## MgHf3N4 [C2/m], (31-1) surface
r²SCAN results
adsorption energy of whole H2 in r2SCAN: -0.13 eV

## GaSnS3 [P-31m], (11-21) surface
r2SCAN+rVV10 results
surface energy: 0.31 J/m²

## orthorhombic InS [Pnnm], Cd at the In position (CdIn)
the study of a defect (r2SCAN, against HSE06's band edges, with one trapped carrier's self-interaction removed) results
dopant's formation energy in mid-gap: 0.85 eV

## orthorhombic Rb₂LiVO₄ [Cmc2₁]
r²SCAN results
depth of the self-trapped hole's level: 1.38 eV
hole self-trapping energy: 0.55 eV

## SnGeSe2 [Pmc21]
r2SCAN+rVV10 results
calculated band gap: 0.94 eV

## rhombohedral AgScS₂ [R3m], (112̄0) surface
r²SCAN results
remark: on (11−20), next to S and Sc
barrier to splitting adsorbed H2 in r2SCAN: 1.30 eV
barrier to splitting gaseous H2 in r2SCAN: 1.151 eV
energy of H2's fragments side by side in r2SCAN: 1.07 eV
transition-state energy for splitting H2 in r2SCAN: 1.15 eV

## monoclinic Ba₂PbTeO₆ [C2/m]
HSE results
net magnetic moment: 0.00 μB per atom

## triclinic AsTeS₂ [P1]
r²SCAN results
net magnetic moment: 0.00 μB per atom

## NbMn2Pd9 [P4/mmm]
r²SCAN results
mean surface energy of the equilibrium shape: 1.641 J/m²
flatness of the equilibrium shape: 1.13
sphericity of the equilibrium shape: 0.93
formation energy of a 5 nm particle: -0.187 eV per atom

## MgIr7 [Fm-3m]
r²SCAN results
density: 19.95 g/cm³
energy above competing phases: -15 meV/atom
cohesive energy: 6.60 eV/atom
states at Fermi level: 0.73 per eV per atom

## AgSbN2 [I-42d]
r2SCAN (on a learned potential's structures, which DFT didn't relax again where its forces were small, with any size correction from that potential's own relaxations) results
migration barrier for interstitial Cu along the easiest path: 0.54 eV

## LaNiIr [Imma]
r²SCAN results
surface energy of the lowest termination of the easiest face: 1.15 J/m²